Computed values

clean W(110) surface, tetrakis(dimethylamido)hafnium adsorbed on a full inhibitor layer of methanesulfonic acid (bound by MeSO3H → CH3SO3* + ½ H2; 6.1 per nm²), A = 1.48 nm², P = 10 Pa
functional: transition-state theory on r2SCAN+rVV10
remark: not checked against measurements; with estimated vibrations
log10 of the equilibrium fractional coverage by the intact molecule at 250 °C, ignoring reactions: -8.5

amorphous Si3N4 with 4.3 NH2 and 4.3 NH per nm², (benzene)(1,3-cyclohexadiene)ruthenium adsorbed on a full inhibitor layer of acetic acid (bound by AcOH + NH2* → C2H3O2* + NH3; 4.3 per nm²), 1.16 nm² cell, gas at 10 Pa
functional: transition-state theory on HSE06-D3(BJ)//r2SCAN+rVV10
remark: not checked against measurements; one patch of a glass that a learned potential made; the slab has a lower form; with estimated vibrations
log10 of the equilibrium fractional coverage by the intact molecule at 250 °C, ignoring reactions: -6.7

bare Cu(100), H2 adsorbed, 1.01 nm² cell, gas at 10 Pa
functional: transition-state theory on rev-vdW-DF2//r2SCAN+rVV10
remark: this method missed its lab check on desorption
log10 of the equilibrium fractional coverage by the intact molecule at 250 °C, ignoring reactions: -10.1

dehydrated a-SiO2 (1.4 free OH nm⁻², strained and exposed Si), HfCl4 adsorbed on a full inhibitor layer of aniline (bound by aniline → C6H6N* + H*; 1.4 per nm²), A = 1.45 nm², P = 10 Pa
functional: transition-state theory on r2SCAN+rVV10
remark: not checked against measurements; one patch of a glass that a learned potential made; the slab has a lower form; with estimated vibrations
log10 of the equilibrium fractional coverage by the intact molecule at 250 °C, ignoring reactions: -2.4

clean Ru(0001) surface, (1-ethyl-1,4-cyclohexadiene)(ethylbenzene)ruthenium adsorbed on a full inhibitor layer of bis(dimethylamino)dimethylsilane (bound by SiMe2(NMe2)2 → SiC6H17N2* + ½ H2; 1.9 per nm²), A = 1.57 nm², P = 10 Pa
functional: transition-state theory on rev-vdW-DF2//r2SCAN+rVV10
remark: not checked against measurements; with estimated vibrations
log10 of the equilibrium fractional coverage by the intact molecule at 250 °C, ignoring reactions: -9.5

clean (100)-oriented TiN surface, MoCl5 adsorbed on a full inhibitor layer of pyrrole (bound by pyrrole → C4H4N* + ½ H2; 3.9 per nm²), less one molecule per cell,, A = 1.78 nm², P = 10 Pa
functional: transition-state theory on r2SCAN+rVV10
remark: not checked against measurements; with estimated vibrations
log10 of the equilibrium fractional coverage by the intact molecule at 400 °C, ignoring reactions: 0.0

a-Al2O3 (7.2 OH/nm²), MoO2Cl2 adsorbed on a full inhibitor layer of hexanethiol (bound by HexSH + OH* → C6H13S* + H2O; 4.5 per nm²), A = 1.11 nm², P = 10 Pa
functional: transition-state theory on r2SCAN+rVV10
remark: not checked against measurements; one patch of a glass that a learned potential made; the slab has a lower form; with estimated vibrations
log10 of the equilibrium fractional coverage by the intact molecule at 400 °C, ignoring reactions: -10.3